1. film of YGe(010) (Cmcm) on GeSe(100) (Pnma): r2SCAN+rVV10 (remark: this method failed a lab check: work of separation) work of separation (WoS) 1.41 J/m2
2. Ba3Co on amorphous HfO2: DFT (r2SCAN) (remark: a learned potential made the glass; this method failed a lab check: effective work function on HfO₂) EWF 3.285 eV
3. β-(AlₓGa₁₋ₓ)₂O₃ (x = 0.125)/β-Ga₂O₃ heterojunction, (010) orientation, at the in-plane lattice constant of β-Al₀.₇₅Ga₁.₂₅O₃: a dielectric-dependent hybrid + spin-orbit coupling CBM of β-Ga₂O₃ relative to β-Al₀.₂₅Ga₁.₇₅O₃ -0.245 eV, computed band gap of β-Al₀.₂₅Ga₁.₇₅O₃ 5.424 eV, computed band gap of β-Ga₂O₃ 5.204 eV
4. largely disordered PbTi/ZrO₂, with 2 O/nm² at the interface: r2SCAN with HSE06 band edges (remark: a learned potential made the glass; doubtful) Schottky barrier Φ_p 4.078 eV
5. AlSb/InAs heterojunction, (001) orientation, at the in-plane lattice constant of InAs: HSE06 + spin-orbit coupling CBM of InAs relative to AlSb -1.350 eV, VBM of AlSb relative to InAs 0.231 eV, computed band gap of AlSb 1.419 eV, computed band gap of InAs 0.300 eV; vs experiment: the interface of AlSb with InAs: conduction band offset = 1.35 eV (AlSb's edge is the higher, 300 K); the interface of InAs with AlSb: valence band offset = 0.11 eV (AlSb's edge is the higher, 300 K)
6. Mg₀.₆Hf₀.₄O₁.₄ gate dielectric on Si₃Ge: r2SCAN with hybrid band edges (remark: a learned potential made the glass; this method failed its lab check) electron tunneling barrier 2.168 eV, hole tunneling barrier 3.132 eV
7. single-layer WSSe (Se side down)/Ta(100) interface: r2SCAN+rVV10 with HSE06 band edges (remark: this method failed a lab check: a barrier's change between two contacts, against spectra) Schottky barrier Φ_n 0.687 eV, Schottky barrier Φ_p 1.243 eV
8. Be₀.₇Y₀.₃O₁.₁₅ gate dielectric on single-layer MoS₂: DFT (r2SCAN) (remark: a learned potential made the glass; this method failed its lab check) gate dielectric density 3.701 g/cm^3, relative permittivity of the insulating film at optical frequencies 3.163
9. CdSnP₂(110) (I4̄2d) deposited on CuAlTe₂(110) (I4̄2d), fit 3: r2SCAN+rVV10 (remark: this method missed its lab check) VBM of CdSnP₂ relative to CuAlTe₂ -0.47 eV, CBM of CdSnP₂ relative to CuAlTe₂ -1.20 eV
10. largely disordered La₃Cr/HfO₂, with 7 O/nm² at the interface: DFT (r2SCAN) (remark: a learned potential made the glass; this method failed its lab check) EWF 3.320 eV
11. Li(110) on TiSi-ended Ti5Si3(10−11) (Mn5Si3 structure): r2SCAN+rVV10 interfacial cleavage energy 2.03 J/m2, effective work of adhesion min(W_sep, 2γ_metal) 1.10 J/m2, wetting angle θ 0 degrees, metal–substrate distance 1.23 Å
12. P63/mmc Ti(10-11) on Pm-3m LaAlO3(110): r2SCAN+rVV10 with HSE06 band edges (remark: this method failed a lab check: a barrier's change between two metals on one substrate) Schottky barrier Φ_n 0.49 eV, Schottky barrier Φ_p 4.38 eV